[N12-SX] KZnP, film with its surfaces parallel to the (11-20) planes, about 8 Å thick, with sodium in place of the outermost potassium: calculated direct band gap = 2.403 eV
[PET-OMat-S (machine-learned potential)] Hf3Co2Cu (P4/mmm): E_form = -0.30 eV atom⁻¹
[PET-MAD-S 1.6 (machine-learned potential)] BiAs3Se6 (P21/m): bulk elastic modulus = 17 GPa
[DFT (r2SCAN)] Hf6NiGa2 (P-62m): lattice constant a = 7.696 Å, lattice parameter c = 3.345 Å
[DFT (r2SCAN)] AgCuIn2Se2Te2 (C2), neutral Se self-interstitial, 32-atom host supercell: maximum change in position of a host atom = 1.329 Å
[SevenNet-0 (machine-learned potential)] CoNi (I41/amd), Ir-on-Co substitution, substitution level 1/16: ΔE_sub = 0.09 eV
[DFT (LDA)] ZrRhCuSi2 (I-4m2), (100) face, 7.5-Å-thick slab: DOS within ~0.2 eV of EF = 0.735 states/eV per atom
[BEEF-vdW] MgRhIn2 (Cmcm), neutral Mg antisite on the Rh site, 24-atom supercell, referenced to the pure elements (remark: doubtful: it includes the strain energy of another functional's geometry): E_form = 2.02 eV
[PET-OMat-S (machine-learned potential)] ScRu2CP (Cmcm): bulk elastic modulus = 186 GPa
[optB88-vdW] YPdGa2Al4 (P4/mmm), neutral Y self-interstitial, 32-atom host supercell: DOS within ~0.4 eV of EF = 0.350 states/eV per atom
[hybrid DFT (HSE06)] Cu3Si, (0001) film, about 8 Å thick: DOS within ~0.2 eV of EF = 0.196 states/eV per atom
[hybrid DFT (HSE06)] SrTaNO2 (P4mm), neutral Sr vacancy, 30-atom host supercell (remark: doubtful): net spin magnetisation per cell = 2 μB
[DFT (r2SCAN)] La4Zn8InGa3 (Fmm2): volume per atom = 20.9 Å³/atom
[DD-RSH-CAM] C2NH8Br (P21/m), Se-on-Br substitution, substitution level 1/4: calculated gap between the highest occupied and lowest unoccupied levels = 3.852 eV, net spin magnetisation per cell = 1 μB, largest single-site spin moment (m_max) = 0.548 μB
[hybrid DFT (HSE06)] Li2BaAs2 (I4/mmm): E_form = -0.99 eV atom⁻¹
[AM05] ordered Ta0.5Nb1.5MnRu3 (I4mm): DOS within ~0.4 eV of EF = 0.748 states/eV per atom, spin polarisation of the electronic states near the Fermi level = 13.73 %, largest single-site spin moment (m_max) = 3.507 μB